{"compound": "(Sc, F) co-substituted perovskite SrTiO3 (1 Sc on Ti sites and 1 F on O sites per 8 formula units)", "system": "most stable configuration found, fully relaxed, monoclinic Cm, pseudocubic a ≤ b ≤ c", "method": "PBEsol on r²SCAN+rVV10 geometries", "remark": "not checked against measurements", "mean Born dynamical charge of scandium in the a direction [e]": 5.38, "mean Born charge of scandium in the b direction [e]": 5.38, "average dynamical effective charge of scandium in the c direction [e]": 3.98, "mean Born dynamical charge of oxygen in the a direction [e]": -3.13, "mean Born charge of oxygen in the b direction [e]": -3.13, "average dynamical effective charge of oxygen in the c direction [e]": -2.90}
{"compound": "rutile TiO2 with 2 Sc for Ti and 1 O vacancy in 12 formula units", "system": "lowest arrangement found, stress-free, space group Pm, the ideal rutile cell's axes a ≤ b", "method": "PBEsol on r²SCAN+rVV10 geometries", "remark": "not checked against measurements; the rutile cell can't hold a distortion that may lower it", "mean Born dynamical charge of scandium in the a direction [e]": 4.23, "mean Born charge of scandium in the b direction [e]": 4.23, "average dynamical effective charge of scandium in the c direction [e]": 5.15, "mean Born dynamical charge of titanium in the a direction [e]": 5.62, "mean Born charge of titanium in the b direction [e]": 5.62, "average dynamical effective charge of titanium in the c direction [e]": 6.50}